Calculated properties

r2SCAN+rVV10 gives Nb on Sb's site in orthorhombic Sb2Se3 (space group Pnma) (on the 4c site with 6 Se neighbours at a mean 2.95 Å) (remark: this charge state isn't settled) a distance from the Nb atom to its nearest neighbour, Se (charge -2) of 2.62 Å, a displacement of the Nb atom from the lattice site (charge -2) of 0.13 Å, a distance from the Nb atom to its nearest neighbour, Se (charge -4) of 2.74 Å and a displacement of the Nb atom from the lattice site (charge -4) of 0.63 Å.